Computed values

## orthorhombic LaMg4Ga2 (Cmmm)
r²SCAN results
average QTAIM atomic volume of La: 25.5 Å³
average QTAIM atomic volume of Mg: 13.8 Å³
average QTAIM atomic volume of Ga: 39.1 Å³

## tetragonal Zn2SiSe4 (I-42m)
r²SCAN results
average QTAIM atomic volume of Zn: 14.7 Å³
average QTAIM atomic volume of Si: 8.5 Å³
average QTAIM atomic volume of Se: 32.5 Å³